Calculations on Na2PbGeCl6 (R3) with GW (G0W0 from HSE06) yield a computed VBM–CBM gap of 5.98 eV.
With HSE06+D3(BJ), we obtain for InHS (P1̄) a computed VBM–CBM gap of 2.58 eV.
With PBEsol+D3(BJ)-ATM, we obtain for Ca₃PBr₃ (Pm3̄m) an orientationally averaged effective hole mass (harmonic average) of 0.360 m₀, a G_VRH of 27.92 GPa, an isotropic Young's modulus in the Voigt–Reuss–Hill (VRH) scheme of 69.03 GPa, an elastic stiffness constant C11 of 108.4 GPa and an elastic stiffness constant C12 of 11.20 GPa.
Calculations on RuIr₃O₈ (R3̄) with LDA yield a formation enthalpy of -1.22 eV atom⁻¹.
Calculations on BeZnS₂ (Cm) with r2SCAN yield a volume per atom of 16.8 Å^3/atom.
With r2SCAN, we obtain for Sn2Sb2Se5 (Cm) a computed VBM–CBM gap of 0.00 eV.
Calculations on SrAg₅Zn (I4̄m2) with PBEsol yield an intrinsic resistivity at 300 K of 12.8 μΩ-cm.
With r2SCAN+D3(BJ), we obtain for SnMoS₄ (Amm2) a formation enthalpy of -0.46 eV atom⁻¹.
With HSE06+D3, we obtain for AuC₄N₃ (Ima2) a density of 3.521 g/cm³, a nearest-neighbor distance averaged over all atoms of 1.286 Å, a cell parameter a of 8.512 Å, a length of lattice vector b of 11.36 Å, a lattice constant c of 5.602 Å and an average distance d_avg from Au to the 3 nearest atoms of 2.333 Å.
With SevenNet-l3i5 (machine-learned potential), we obtain for Cs2NiBr5 (I4mm) a lowest ω_opt(Γ) (< 0 if imaginary) of 27.95 cm^-1.
Calculations on TlMgInCl₆ (P312) with r2SCAN yield an orientationally averaged effective hole mass (harmonic average) of 0.816 m₀.
Calculations on ordered HgS₀.₇₅Se₀.₂₅ (I4/mmm) with r2SCAN yield a formation enthalpy of -0.08 eV atom⁻¹.